Task: estimate the DFT-PBEsol result for cubic ZnCr2O4 (zinc chromite) (Fd-3m) (+2.4% isotropic strain within the (001) plane) (remark: not the ground state).
Answer: magnetization M 0.86 μB/atom

Task: estimate the PBE+U result for Gd3Cu6Ga2 (Im-3m).
Answer: magnetization M 2.02 μB/atom